Simulation summary

Compound; Space group; Method; Remark; Highest-frequency Γ mode without LO–TO splitting [cm-1]
hexagonal C2HfTi; P6_3mc; PET-OMat-S (machine-learned potential); without LO-TO splitting; 695